{"formula": "CsCu3Sc2S5", "sg": "Cmcm", "xc": "r²SCAN", "volume [Å³ per atom]": 19.3}
{"formula": "KBiPo2", "sg": "R-3m, no. 166", "xc": "r2SCAN+rVV10", "volume [Å³ per atom]": 38.9}
{"formula": "CaMgIn2", "sg": "P4/mmm", "xc": "r²SCAN", "volume [Å³ per atom]": 25.2}
{"formula": "Ti6RhTe2", "sg": "P-62m, no. 189", "xc": "r²SCAN", "volume [Å³ per atom]": 17.8}
{"formula": "Y3Cu2Ga9", "sg": "Immm", "xc": "r²SCAN", "volume [Å³ per atom]": 17.8}
{"formula": "Ba8PtAg2Au", "sg": "P2/m", "xc": "r²SCAN", "volume [Å³ per atom]": 49.1}
{"formula": "Na4PtSc3O8", "sg": "C2/m", "xc": "r²SCAN", "volume [Å³ per atom]": 11.7}
{"formula": "Zr3CNS", "sg": "P-3m1, no. 164", "xc": "r²SCAN", "volume [Å³ per atom]": 14.3}
{"formula": "CsPtIO6", "sg": "P312, no. 149", "xc": "r²SCAN", "volume [Å³ per atom]": 17.8}
{"formula": "La3Ir4Ga7", "sg": "C2/m, no. 12", "xc": "r²SCAN", "volume [Å³ per atom]": 19.4}
{"formula": "Ti4Ni3Zn", "sg": "R-3m, no. 166", "xc": "r²SCAN", "volume [Å³ per atom]": 13.9}
{"formula": "Ta2Cu", "sg": "I4/mcm, no. 140", "xc": "r²SCAN", "volume [Å³ per atom]": 15.8}
{"formula": "YZrRu4", "sg": "F-43m", "xc": "r²SCAN", "volume [Å³ per atom]": 17.0}
{"formula": "Ta3TeI4Br3", "sg": "P3m1, no. 156", "xc": "r2SCAN+rVV10", "volume [Å³ per atom]": 30.1}
{"formula": "Sc3PtAg2", "sg": "P4/mmm, no. 123", "xc": "r²SCAN", "volume [Å³ per atom]": 19.1}
{"formula": "MgCrPaO6", "sg": "C2, no. 5", "xc": "r²SCAN", "volume [Å³ per atom]": 11.8}
{"formula": "Ca2SnS4", "sg": "Cmmm, no. 65", "xc": "r2SCAN+rVV10", "volume [Å³ per atom]": 24.9}
{"formula": "Rb5BrCl4", "sg": "C2/m, no. 12", "xc": "r2SCAN+rVV10", "volume [Å³ per atom]": 36.0}
{"formula": "CePSe", "sg": "C2/m, no. 12", "xc": "r²SCAN", "volume [Å³ per atom]": 24.1}
{"formula": "CrZrF6", "sg": "I4/mmm", "xc": "r2SCAN+U", "volume [Å³ per atom]": 17.4}
{"formula": "Ag2ZnCl5", "sg": "C2/c, no. 15", "xc": "r2SCAN+rVV10", "volume [Å³ per atom]": 25.1}
{"formula": "SrReON2", "sg": "P1", "xc": "r²SCAN", "volume [Å³ per atom]": 12.3}
{"formula": "Y2Fe3Al14", "sg": "P63/mmc, no. 194", "xc": "r²SCAN", "volume [Å³ per atom]": 15.7}
{"formula": "MgSnVCl6", "sg": "P-31c, no. 163", "xc": "r2SCAN+U", "volume [Å³ per atom]": 24.6}